DFT results

## vanadium silicide (V6Si5) [Ibam]
DFT (r2SCAN) results
absorption cross section per unit volume of a small sphere in water from 400 to 700 nm: 14 μm²/μm³
absorption cross section per unit volume of a small sphere in water from 700 to 1350 nm: 4.8 μm²/μm³

## ErB2C2 [P4/mbm]
DFT (r2SCAN) results
absorption cross section per unit volume of a small sphere in water from 400 to 700 nm: 25 μm²/μm³
absorption cross section per unit volume of a small sphere in water from 700 to 1350 nm: 15 μm²/μm³

## Hf-Ir-Bi compound Hf6IrBi2 [P-62m]
DFT (r2SCAN) results
absorption cross section per unit volume of a small sphere in water from 400 to 700 nm: 13 μm²/μm³
absorption cross section per unit volume of a small sphere in water from 700 to 1350 nm: 4.5 μm²/μm³

## Ca4ZnAl [P4/mmm]
DFT (r2SCAN) results
absorption cross section per unit volume of a small sphere in water from 400 to 700 nm: 46 μm²/μm³
absorption cross section per unit volume of a small sphere in water from 700 to 1350 nm: 5.5 μm²/μm³

## Y-Pd-In compound Y2Pd5In [I4mm]
DFT (r2SCAN) results
absorption cross section per unit volume of a small sphere in water from 400 to 700 nm: 18 μm²/μm³
absorption cross section per unit volume of a small sphere in water from 700 to 1350 nm: 5.1 μm²/μm³

## niobium palladium boride (NbPdB) [Cmcm]
DFT (r2SCAN) results
absorption cross section per unit volume of a small sphere in water from 400 to 700 nm: 11 μm²/μm³
absorption cross section per unit volume of a small sphere in water from 700 to 1350 nm: 4.0 μm²/μm³

## Hf-Zn-Sn compound Hf6ZnSn2 [P-62m]
DFT (r2SCAN) results
absorption cross section per unit volume of a small sphere in water from 400 to 700 nm: 16 μm²/μm³
absorption cross section per unit volume of a small sphere in water from 700 to 1350 nm: 5.1 μm²/μm³

## CaAg4Zn [Pmma]
DFT (r2SCAN) results
absorption cross section per unit volume of a small sphere in water from 400 to 700 nm: 29 μm²/μm³
absorption cross section per unit volume of a small sphere in water from 700 to 1350 nm: 2.2 μm²/μm³